First-principles data

According to HSE06, YIn₂GaAl₃N₇ (Cm, monoclinic) has an energy of mixing ΔE_mix (reference states: In₃GaAl₃N₇ and Y₃GaAl₃N₇, both in space group Cm) of -2.750 meV per atom.